{"compound": "sapphire (Al₂O₃)", "system": "(Ga_Al–Zr_Al) defect complex, charge +1, atom: Zr with 6 O at 1.99 to 2.14 Å, part of the defect", "method": "r²SCAN ΔSCF", "remark": "such values missed their lab check, which had only other elements", "Zr 3d XPS chemical shift vs. Zr on the Al site (q = +1) [eV]": -0.04, "Zr 3d BE shift due to initial-state effects, relative to the Zr-on-Al defect at q = +1 [eV]": -0.04, "final-state contribution to the Zr 3d core-level shift relative to Zr on the Al site in charge state +1 [eV]": 0.00}
{"compound": "bilayer of a-ZrO₂ on top of a-SiO₂", "system": "Zr atom (bonded to 7 O at 2.00 to 2.57 Å; 4.2 Å from the defect's centre; 2.9 Å into the amorphous ZrO2 from the interface) at interstitial H (charge -1; 3.1 Å into the amorphous ZrO2 from the interface) in a stack", "method": "HSE06 ΔSCF", "remark": "atoms' shifts narrowly missed their lab check; one small model of the interface", "defect-induced shift in the Zr 3d binding energy of the same atom [eV]": -0.06}